Simulation summary

HfSi$_3$C$_4$ [Amm2] (chemically ordered, Amm2) was studied in r2SCAN, where its median of the optical transition energies equals 5.955 eV.